Computed values

When an O atom (bonded to 4 Zn; 2.93 Å from the defect) at an O vacancy holding one H (charge -1; as H on metal; the missing O was bonded to 1 Ga and 2 Zn; nearest metals Ga at 1.5 Å, Zn at 1.7 Å, Zn at 1.8 Å, Zn at 2.7 Å and Ga at 3.3 Å) in amorphous In-Ga-Zn oxide (In:Ga:Zn = 1:3:6) is calculated with LAK on r2SCAN geometries (remark: such values missed their lab check; a learned potential made the glass; metals trap two of the electrons, and in HSE06 such forms are almost never as stable as charge +1), the ¹⁷O quadrupole coupling constant (C_Q) is 2.24 MHz.
We ran LAK on r2SCAN geometries on an O atom (bonded to 1 In, 1 Ga and 2 Zn; 3.12 Å from the defect) at an O vacancy holding one H (charge +1; as H on metal; the missing O was bonded to 2 In, 1 Ga and 1 Zn; nearest metals Zn at 1.8 Å, In at 2.0 Å, In at 2.1 Å, Ga at 2.8 Å and Ga at 3.5 Å) in amorphous multicomponent oxide with In, Ga and Zn cations in a mole ratio of 3:1:2 (remark: such values missed their lab check; a learned potential made the glass; the sign means little, as η is near 1) and found that its ¹⁷O quadrupole coupling constant (C_Q) is -2.83 MHz.
We ran r²SCAN on an O atom (neighbours Ga at 1.86 Å (which has 3 O), Zn at 1.93 Å (4 O), In at 2.15 Å (5 O); 2.1 Å from the defect) at an O vacancy (charge 0; the missing O was bonded to 3 Ga; nearest metals Ga at 1.7 Å, Ga at 1.9 Å, Ga at 2.4 Å, Ga at 2.8 Å and Zn at 3.3 Å) in a-InGaZnO4 (cooling rate 3 K/ps) (remark: such values missed their lab check; a learned potential made the glass) and found that its ¹⁷O quadrupole coupling constant (C_Q) is 5.04 MHz and its asymmetry parameter of the nuclear quadrupole interaction is 0.28.
We ran HSE06 on r2SCAN geometries on an O atom (bonded to 1 In, 2 Ga and 1 Zn at 1.89 to 2.20 Å) in amorphous multicomponent oxide with In, Ga and Zn cations in a mole ratio of 1:1:2 (defect-free, quenched sample 4) (remark: such values missed their lab check; a learned potential made the glass) and found that its ¹⁷O quadrupole coupling constant (C_Q) is -2.61 MHz.
We ran LAK on r2SCAN geometries on an O atom (bonded to 1 In and 2 Zn at 1.92 to 2.01 Å) in amorphous multicomponent oxide with In, Ga and Zn cations in a mole ratio of 1:3:2 (defect-free, quenched sample 1) (remark: such values missed their lab check; a learned potential made the glass) and found that its ¹⁷O quadrupole coupling constant (C_Q) is 4.87 MHz.
When an O atom (bonded to 3 In and 1 Zn; 3.03 Å from the defect) at interstitial H (charge -1; as H on metal; nearest metals In at 1.9 Å, Zn at 1.9 Å, Zn at 3.0 Å, In at 3.1 Å and In at 3.3 Å) in amorphous multicomponent oxide with In, Ga and Zn cations in a mole ratio of 5:1:6 is calculated with r²SCAN (remark: such values missed their lab check; a learned potential made the glass; usually not the lowest form at this charge), the ¹⁷O quadrupole coupling constant (C_Q) is -3.78 MHz and the asymmetry parameter of the nuclear quadrupole interaction is 0.57.
We ran r²SCAN on an O atom (neighbours In at 2.15 Å (which has 5 O), In at 2.16 Å (4 O), In at 2.23 Å (5 O), In at 2.30 Å (7 O); 2.69 Å from the defect) at an O vacancy holding two H (charge 0; as two H on metals; the missing O was bonded to 4 In; nearest metals In at 2.1 Å, In at 2.4 Å, In at 2.7 Å, In at 2.8 Å and In at 3.5 Å) in amorphous In2O3 (remark: such values missed their lab check; a learned potential made the glass; includes a lasting rearrangement of the glass) and found that its ¹⁷O quadrupole coupling constant (C_Q) is -2.67 MHz and its asymmetry parameter of the nuclear quadrupole interaction is 0.75.
We ran r²SCAN on an O atom (bonded to 3 In and 1 Ga; 3.43 Å from the defect) at an O vacancy (charge +2; the missing O was bonded to 1 In and 2 Ga; nearest metals Ga at 2.6 Å, In at 2.7 Å, Ga at 2.8 Å, Zn at 3.3 Å and Ga at 3.3 Å) in amorphous multicomponent oxide with In, Ga and Zn cations in a mole ratio of 2:1:2 (remark: such values missed their lab check; a learned potential made the glass) and found that its ¹⁷O quadrupole coupling constant (C_Q) is -4.24 MHz and its asymmetry parameter of the nuclear quadrupole interaction is 0.21.